Crystal & Space group & System & Theory & Remark & Result \\
\hline
CdZn7S8 & Pm & Se substituting for S (site 6 of 8), 1 in 16 & r2SCAN meta-GGA & - & ΔE_sub 0.38 eV \\
La6Sb5Se & C2/m & - & HSE06 hybrid DFT & doubtful & near-Fermi-level density of states (DOS, window half-width ≈ 0.4 eV) 0.196 states/eV per atom \\
tetragonal ZrVN2 & P4/mmm, #123 & - & r2SCAN meta-GGA & - & net magnetic moment μ 0.54 μB per atom \\
orthorhombic PdCu5 & Cmmm, #65 & (100) slab, 7.3 Å thin film & EV93 & - & calculated energy gap 0.00 eV \\
orthorhombic Ca2SnSe4 & Pbam, #55 & (010) slab, 17.5 Å thin film & HSEsol & - & calculated direct band gap 1.265 eV \\
VCrIrSi & F-43m & - & GGA-PBEsol & - & near-Fermi-level density of states (DOS, window half-width ≈ 0.4 eV) 0.538 states/eV per atom; G_H 91.25 GPa; aggregate Young's modulus Y (VRH) 246.7 GPa; elastic tensor component C11 419.4 GPa; elastic tensor component C12 205.7 GPa; elastic tensor component C44 82.09 GPa \\
monoclinic PbCdSn2Te4 & C2/m, #12 & (010) slab, 4.4 Å thin film & r2SCAN meta-GGA & - & VBM depth below vacuum 4.90 eV \\
La6Ni2In2SbS13 & P3 & - & PBEsol+DMFT & not the ground state & largest lasting magnetic moment of any d shell in the paramagnetic regime 0.719 μB; highest instantaneous on-site magnetic moment of the d electrons 1.003 μB \\
2H-NbSe2 & P63/mmc & - & rVV10 & doubtful: the cells may differ in a second way, such as a distortion that only some of them made, so their differences needn't come from the stated change & near-Fermi-level density of states (DOS, window half-width ≈ 0.4 eV) 0.757 states/eV per atom \\
rhombohedral YSiO & R-3m, #166 & - & GGA-PBEsol & - & minimum optical phonon frequency ω_min at the Γ point (imaginary modes negative) 129.1 cm⁻¹ \\
monoclinic Y3Mn2Ni7 & C2/m, #12 & substitutional rhenium impurity at the manganese site, 1 out of 6 & GGA-PBEsol & - & ΔE_sub 0.32 eV \\
beta-Ti3Au & Pm-3n, #223 & substitutional palladium impurity at the titanium site, 1 out of 24 & MACE-MPA-0 (machine-learned potential) & - & ΔE_sub -0.30 eV \\